crystal; system; method; remark; result
a-InGaZnO (In:Ga:Zn = 5:1:6); defect-free; r2SCAN; "such values missed their lab check, which had only other elements; a learned potential made the glass"; "average magnitude of the ¹¹⁵In quadrupole coupling constant C_Q (mean of 7 melt-quenched structures) 196 MHz; lower end of the range of mean ¹¹⁵In C_Q magnitudes across 7 quenched samples 183 MHz; mean ¹¹⁵In NQCC magnitude (C_Q, highest of 7 quenched configurations) 220 MHz; 1σ configurational spread of the mean ¹¹⁵In quadrupole coupling magnitude C_Q among 7 quenched configurations 12 MHz"
amorphous In-Zn-O with In:Zn = 2:1; 48 In atoms, defect-free, melt-quenched sample 7; r2SCAN; "such values missed their lab check, which had only other elements; a learned potential made the glass"; "average magnitude of the ¹¹⁵In quadrupole coupling constant C_Q over all In atoms 192 MHz; mean absolute value of C_Q (e²qQ/h) for ¹¹⁵In in the 4 InO4 polyhedra 222 MHz; mean absolute value of C_Q (e²qQ/h) for ¹¹⁵In in the 21 InO5 polyhedra 184 MHz; mean absolute value of C_Q (e²qQ/h) for ¹¹⁵In in the 23 InO6 polyhedra 193 MHz"